First-principles data

1T-HfSe2 (P-3m1), sheet, 2 layers by HSE -> ionization energy 5.95 eV